Computed values

monoclinic ZrO2 [P21/c, no. 14], vanadium-on-Zr substitution, charge -1, spin 1, about C1 symmetry, nucleus: O with 2 Zr at 2.03 to 2.05 Å and 1 V at 2.05 Å, 2.05 Å from the atom with the most spin by HSE06 (remark: the sign means little, as η is near 1) => ¹⁷O CQ -1.03 MHz, quadrupolar asymmetry parameter ηQ 1
monoclinic HfO2, defect pair of a Lu-on-Hf substitution and a Ta-on-Hf substitution (Lu_Hf–Ta_Hf), charge -1, spin 1/2, about C1 symmetry, nucleus: O with 3 Hf at 2.11 to 2.27 Å and 1 Ta at 2.20 Å, 2.2 Å from the atom with the most spin by HSE06 (remark: the sign means little, as η is near 1) => ¹⁷O CQ 1.11 MHz, quadrupolar asymmetry parameter ηQ 0.99